DFT results

free-standing (101) slab of polar orthorhombic (Pca21) HfO2 with 12 cation layers, polar c axis, OH⁻ groups added to the positive face and H⁺ ions to the negative face, 1 of each per 36 Å² surface cell by r2SCAN on r2SCAN+rVV10 geometries (remark: not checked against measurements) => surface energy (mean of both faces, relative to the crystal and free H2O at 0 K) 1.34 J/m², energy relative to the bulk monoclinic (P21/c) phase and free H2O at 0 K 314.7 meV per cation, energy of the crystal that it was cut from relative to the bulk monoclinic (P21/c) phase 61.7 meV per cation, energy change from the bare film (per pair of charges put on the faces, taking up H2O, negative if favorable) -4.071 eV
free-standing (112) slab of tetragonal (P42/nmc) ZrO2 with 8 cation layers, hkl in the 3.6 × 3.6 × 5.2 Å cell setting, 1 HF/37 Å² adsorbed on each face by r2SCAN on r2SCAN+rVV10 geometries (remark: not checked against measurements; it may have no barrier to the lower form; only metastable) => surface energy (mean of both faces, relative to the crystal and free HF at 0 K) 0.47 J/m², energy relative to the bulk monoclinic (P21/c) phase and free HF at 0 K 217.0 meV per cation, energy change from the bare film (per HF taken up, negative if favorable) -2.854 eV
m-Hf0.5Zr0.5O2 (111) slab in vacuum (P21/c, 5 cation layers), 5 H2O adsorbed on each side of the slab per 49 Å² cell, alternating Hf and Zr cation planes by one-shot HSE06 on r2SCAN+rVV10 orbitals and geometries (remark: the same calculation in r2SCAN+rVV10 missed its lab check) => surface energy (mean of both faces, relative to the crystal and free H2O at 0 K) -0.29 J/m², energy change from the bare film (per H2O taken up, negative if favorable) -0.966 eV
Rh2Si (012) surface (Pnma, orthorhombic), outer planes as cut: Rh/Rh/Si/Si at depths of 0.0/0.1/0.3/0.5 Å, axes: 5.5 × 3.9 × 7.4 Å by optB88-vdW//rev-vdW-DF2 (remark: not checked against measurements) => surface energy 2.20 J/m²
a free-standing (101) film of 4 cation layers cut from anatase (I41/amd) TiO2, 2×1 cell, with 5 H2O taken up on each face per 39 Å² cell by r2SCAN+rVV10 (remark: this method missed its lab check) => surface energy (mean of both faces, relative to the crystal and free H2O at 0 K) -1.02 J/m², energy change from the bare film (per H2O taken up, negative if favorable) -0.899 eV
nickel disilicide (132) surface, fluorite structure, unreconstructed, vicinal to (111), terraces terminated by a complete Si-Ni-Si trilayer, third most stable edge termination in PBEsol at mid-range chemical potentials, lowest-coordinated atom 4-fold Ni, Si deficit of 1 per period relative to bulk plus terraces by RPBE on rescaled PBEsol geometries (remark: not checked against measurements) => surface energy (chemical potentials midway between the pure elements' limits) 1.10 J/m²